Simulation summary

Formula  System  Theory  Distance between the Al-Al neighbours that the load stretches most (at the highest stress) [Å]  Radius of the largest void, to the nearest nucleus (at the highest stress) [Å]  Largest lateral slip between neighbouring atoms (at the highest stress) [Å]
Bi substituting for Al at the Σ5 (210)[001] symmetric tilt grain boundary in fcc Al  one Bi atom per 0.18 nm² of boundary, pulled along its normal at 0 K with the lateral lattice held, 32-site bicrystal 4.0 Å across at its narrowest with boundaries 15 Å apart, strain counted from the clean bicrystal's length  r2SCAN meta-GGA  3.60  2.6  0.3